Relaxed structures from a DFT study of atomic I adsorbed on Ru(0001) precovered with 2.9 PF3 per nm²

They can include metastable forms and reference structures, such as a clean host or a free molecule. Learned potentials proposed many of the starting structures, and made any amorphous part.

A slab (F9IP3Ru64), relaxed in rev-vdW-DF2 with the first 32 atoms held:
77
Lattice="10.8425 0 0 -5.4212 9.3898 0 0 0 22.5" pbc="T T F"
Ru 0 1.565 6
Ru 2.711 1.565 6
Ru 5.421 1.565 6
Ru 8.132 1.565 6
Ru -1.355 3.912 6
Ru 1.355 3.912 6
Ru 4.066 3.912 6
Ru 6.777 3.912 6
Ru -2.711 6.26 6
Ru 0 6.26 6
Ru 2.711 6.26 6
Ru 5.421 6.26 6
Ru -4.066 8.607 6
Ru -1.355 8.607 6
Ru 1.355 8.607 6
Ru 4.066 8.607 6
Ru 1.355 0.783 8.138
Ru 4.066 0.783 8.138
Ru 6.777 0.783 8.138
Ru 9.487 0.783 8.138
Ru 0 3.13 8.138
Ru 2.711 3.13 8.138
Ru 5.421 3.13 8.138
Ru 8.132 3.13 8.138
Ru -1.355 5.477 8.138
Ru 1.355 5.477 8.138
Ru 4.066 5.477 8.138
Ru 6.777 5.477 8.138
Ru -2.711 7.825 8.138
Ru 0 7.825 8.138
Ru 2.711 7.825 8.138
Ru 5.421 7.825 8.138
Ru 0.01 1.553 10.264
Ru 2.717 1.573 10.261
Ru 5.431 1.559 10.273
Ru 8.139 1.561 10.257
Ru -1.357 3.913 10.261
Ru 1.369 3.911 10.272
Ru 4.066 3.916 10.265
Ru 6.792 3.912 10.263
Ru 0.016 6.25 10.26
Ru 2.722 6.249 10.266
Ru -2.706 6.255 10.284
Ru 5.421 6.25 10.257
Ru -4.062 8.603 10.281
Ru -1.349 8.604 10.268
Ru 1.359 8.61 10.271
Ru 4.08 8.61 10.263
Ru 1.341 0.783 12.318
Ru 4.058 0.783 12.344
Ru 6.817 0.803 12.32
Ru 9.493 0.778 12.323
Ru 2.712 3.147 12.323
Ru 8.136 3.127 12.32
Ru -1.36 5.457 12.318
Ru 1.376 5.464 12.322
Ru 4.067 5.476 12.329
Ru 6.781 5.487 12.324
Ru -2.728 7.813 12.346
Ru 0 7.809 12.344
Ru 5.432 7.818 12.323
Ru -0.001 3.127 12.438
Ru 5.432 3.144 12.43
Ru 2.728 7.824 12.429
P -0.066 3.105 14.639
P 5.454 3.264 14.629
P 2.814 7.767 14.629
I -1.39 8.585 14.571
F -1.215 2.317 15.397
F 4.093 3.347 15.438
F -0.202 4.462 15.446
F 6.183 4.471 15.357
F 2.141 6.567 15.42
F 4.213 7.727 15.376
F 6.113 2.104 15.485
F 1.147 2.508 15.466
F 2.179 8.939 15.486

A slab (F9IP3Ru64), relaxed in rev-vdW-DF2 with the first 32 atoms held:
77
Lattice="10.8425 0 0 -5.4212 9.3898 0 0 0 22.5" pbc="T T F"
Ru 0 1.565 6
Ru 2.711 1.565 6
Ru 5.421 1.565 6
Ru 8.132 1.565 6
Ru -1.355 3.912 6
Ru 1.355 3.912 6
Ru 4.066 3.912 6
Ru 6.777 3.912 6
Ru -2.711 6.26 6
Ru 0 6.26 6
Ru 2.711 6.26 6
Ru 5.421 6.26 6
Ru -4.066 8.607 6
Ru -1.355 8.607 6
Ru 1.355 8.607 6
Ru 4.066 8.607 6
Ru 1.355 0.783 8.138
Ru 4.066 0.783 8.138
Ru 6.777 0.783 8.138
Ru 9.487 0.783 8.138
Ru 0 3.13 8.138
Ru 2.711 3.13 8.138
Ru 5.421 3.13 8.138
Ru 8.132 3.13 8.138
Ru -1.355 5.477 8.138
Ru 1.355 5.477 8.138
Ru 4.066 5.477 8.138
Ru 6.777 5.477 8.138
Ru -2.711 7.825 8.138
Ru 0 7.825 8.138
Ru 2.711 7.825 8.138
Ru 5.421 7.825 8.138
Ru 0.008 1.558 10.266
Ru 2.717 1.553 10.269
Ru 5.416 1.573 10.255
Ru 8.143 1.551 10.267
Ru -1.343 3.906 10.278
Ru 1.347 3.913 10.254
Ru 4.082 3.911 10.269
Ru 6.775 3.897 10.28
Ru 2.724 6.248 10.273
Ru -2.711 6.265 10.268
Ru 0.013 6.262 10.274
Ru 5.419 6.256 10.263
Ru -4.055 8.603 10.264
Ru -1.342 8.605 10.277
Ru 1.362 8.597 10.265
Ru 4.06 8.613 10.253
Ru 1.353 0.778 12.324
Ru 4.054 0.765 12.324
Ru 9.509 0.795 12.324
Ru 0.007 3.101 12.324
Ru 5.403 3.123 12.331
Ru 8.151 3.122 12.332
Ru -1.343 5.49 12.335
Ru 1.367 5.497 12.321
Ru 4.056 5.473 12.324
Ru 6.764 5.463 12.335
Ru -0.007 7.815 12.322
Ru 2.704 7.797 12.321
Ru -2.686 7.864 12.328
Ru 6.769 0.764 12.443
Ru 2.707 3.133 12.444
Ru 5.407 7.837 12.434
P 6.679 0.548 14.633
P 2.665 3.165 14.643
I -2.68 4.705 14.554
P 5.408 7.885 14.633
F 1.629 8.551 15.313
F 5.31 0.769 15.404
F 1.672 4.137 15.41
F -4.06 7.933 15.427
F 4.706 9.073 15.414
F 2.308 1.853 15.454
F 3.97 3.551 15.455
F 4.754 6.7 15.459
F 7.57 1.455 15.578

A slab (F9IP3Ru64), relaxed in rev-vdW-DF2 with the first 32 atoms held:
77
Lattice="10.8425 0 0 -5.4212 9.3898 0 0 0 22.5" pbc="T T F"
Ru 0 1.565 6
Ru 2.711 1.565 6
Ru 5.421 1.565 6
Ru 8.132 1.565 6
Ru -1.355 3.912 6
Ru 1.355 3.912 6
Ru 4.066 3.912 6
Ru 6.777 3.912 6
Ru -2.711 6.26 6
Ru 0 6.26 6
Ru 2.711 6.26 6
Ru 5.421 6.26 6
Ru -4.066 8.607 6
Ru -1.355 8.607 6
Ru 1.355 8.607 6
Ru 4.066 8.607 6
Ru 1.355 0.783 8.138
Ru 4.066 0.783 8.138
Ru 6.777 0.783 8.138
Ru 9.487 0.783 8.138
Ru 0 3.13 8.138
Ru 2.711 3.13 8.138
Ru 5.421 3.13 8.138
Ru 8.132 3.13 8.138
Ru -1.355 5.477 8.138
Ru 1.355 5.477 8.138
Ru 4.066 5.477 8.138
Ru 6.777 5.477 8.138
Ru -2.711 7.825 8.138
Ru 0 7.825 8.138
Ru 2.711 7.825 8.138
Ru 5.421 7.825 8.138
Ru 0.009 1.553 10.263
Ru 2.722 1.563 10.262
Ru 5.43 1.551 10.263
Ru 8.138 1.566 10.263
Ru -1.353 3.914 10.268
Ru 1.368 3.902 10.265
Ru 4.062 3.914 10.26
Ru 6.789 3.912 10.265
Ru -2.699 6.25 10.269
Ru -0.005 6.249 10.268
Ru 2.723 6.254 10.28
Ru 5.432 6.253 10.262
Ru -4.067 8.609 10.261
Ru -1.351 8.612 10.264
Ru 1.363 8.61 10.28
Ru 4.079 8.609 10.277
Ru 1.364 0.782 12.322
Ru 4.056 0.798 12.322
Ru 6.798 0.803 12.328
Ru 9.482 0.775 12.323
Ru 2.721 3.107 12.322
Ru 8.137 3.131 12.324
Ru -1.39 5.453 12.329
Ru 1.372 5.471 12.335
Ru 4.095 5.481 12.325
Ru 6.782 5.478 12.325
Ru 0.003 7.837 12.336
Ru 2.728 7.832 12.337
Ru 5.416 7.818 12.322
Ru -0.001 3.111 12.429
Ru 5.421 3.129 12.439
Ru -2.724 7.829 12.429
P 0.004 3.004 14.629
P 5.478 3.183 14.639
I 1.387 7.058 14.56
P -2.815 7.881 14.629
F -0.651 1.765 15.373
F 1.375 3 15.425
F 6.715 3.835 15.389
F 4.346 3.943 15.45
F -4.212 7.981 15.374
F -2.089 9.04 15.43
F 5.441 1.835 15.472
F -0.706 4.134 15.483
F -2.236 6.673 15.476

A slab (F9IP3Ru64), relaxed in rev-vdW-DF2 with the first 32 atoms held:
77
Lattice="10.8425 0 0 -5.4212 9.3898 0 0 0 22.5" pbc="T T F"
Ru 0 1.565 6
Ru 2.711 1.565 6
Ru 5.421 1.565 6
Ru 8.132 1.565 6
Ru -1.355 3.912 6
Ru 1.355 3.912 6
Ru 4.066 3.912 6
Ru 6.777 3.912 6
Ru -2.711 6.26 6
Ru 0 6.26 6
Ru 2.711 6.26 6
Ru 5.421 6.26 6
Ru -4.066 8.607 6
Ru -1.355 8.607 6
Ru 1.355 8.607 6
Ru 4.066 8.607 6
Ru 1.355 0.783 8.138
Ru 4.066 0.783 8.138
Ru 6.777 0.783 8.138
Ru 9.487 0.783 8.138
Ru 0 3.13 8.138
Ru 2.711 3.13 8.138
Ru 5.421 3.13 8.138
Ru 8.132 3.13 8.138
Ru -1.355 5.477 8.138
Ru 1.355 5.477 8.138
Ru 4.066 5.477 8.138
Ru 6.777 5.477 8.138
Ru -2.711 7.825 8.138
Ru 0 7.825 8.138
Ru 2.711 7.825 8.138
Ru 5.421 7.825 8.138
Ru 5.411 1.568 10.249
Ru 0.01 1.554 10.271
Ru 2.717 1.552 10.27
Ru 8.144 1.562 10.265
Ru -1.352 3.904 10.283
Ru 1.355 3.911 10.261
Ru 4.083 3.91 10.27
Ru 6.781 3.898 10.274
Ru -2.718 6.257 10.263
Ru 0.004 6.255 10.266
Ru 2.726 6.254 10.268
Ru 5.427 6.25 10.266
Ru -4.054 8.602 10.261
Ru -1.345 8.61 10.28
Ru 1.365 8.601 10.272
Ru 4.056 8.608 10.253
Ru 1.365 0.771 12.324
Ru 4.054 0.767 12.326
Ru 9.505 0.797 12.321
Ru -0.016 3.086 12.32
Ru 5.426 3.148 12.328
Ru 8.137 3.139 12.323
Ru 6.769 5.446 12.322
Ru -1.383 5.464 12.344
Ru 1.364 5.484 12.342
Ru 4.08 5.47 12.322
Ru -2.716 7.843 12.317
Ru -0.004 7.82 12.341
Ru 2.729 7.821 12.318
Ru 6.781 0.796 12.444
Ru 2.719 3.116 12.432
Ru 5.417 7.822 12.441
P 6.882 1.011 14.633
P 2.721 3.053 14.631
I -0.044 6.231 14.564
P 5.451 7.782 14.64
F 6.486 2.383 15.328
F 8.27 0.823 15.381
F 3.416 1.849 15.395
F 1.352 3.012 15.434
F 6.418 6.778 15.399
F 3.393 4.223 15.463
F 4.137 7.426 15.452
F -4.998 9.079 15.458
F 6.031 0.075 15.586
